DFT results

| formula | system | theory | remark | QTAIM charge of that N atom [e] |
|---|---|---|---|---|
| N_O defect in a-Ga-Zn-O (Ga/Zn = 2/1) | charge 0, with N bonded to Ga at 1.89 Å, Zn at 1.96 Å, Ga at 2.01 Å | r2SCAN | a learned potential made the glass | -1.13 |